First-principles data

zirconium lanthanum silicon aluminum oxide glass (La/(Zr+La+Si+Al) = 0.26, Si/(Zr+La+Si+Al) = 0.26, Al/(Zr+La+Si+Al) = 0.12) was studied in r²SCAN with HSE06's shift (remark: a learned potential made the glass), where its calculated optical band gap E$_g$ from the Tauc plot equals 5.48 eV and its real part of the refractive index at 633 nm equals 1.930.